First-principles data

Crystal & Case & Functional & Remark & Shortest Ar–O bond length, q = +2 [Å] & Shortest Ar–O bond length, q = 0 [Å] \\
\hline
tetragonal perovskite barium titanate & Ar interstitial defect & r²SCAN & the perfect host is probably unstable at 0 K; the guest may have taken a host atom's site & 2.33 & 2.44 \\